DFT results

crystal	space group	system	theory	result
LaBS3	C2/m	-	PET-OMAD-S (machine-learned potential)	frequency of the lowest Γ-point optical mode (negative values denote imaginary frequencies) 61.94 cm-1
gamma′-tetracobalt nitride	-	-	r2SCAN	frequency of the lowest Γ-point optical mode (negative values denote imaginary frequencies) 139.4 cm-1
Cd2SCl2	P-3m1	-	r2SCAN+D3(BJ)	frequency of the lowest Γ-point optical mode (negative values denote imaginary frequencies) 64.38 cm-1; average κL at room temperature 2.466 W m-1 K-1; 300 K lattice thermal conductivity (LTC) transverse to the c axis 3.240 W m-1 K-1; isotopically pure lattice thermal conductivity κ_pure at room temperature, averaged over x, y and z 2.480 W m-1 K-1
AgGeP	R3m	lattice fixed to that of AgSiP	HSE06	frequency of the lowest Γ-point optical mode (negative values denote imaginary frequencies) 58.62 cm-1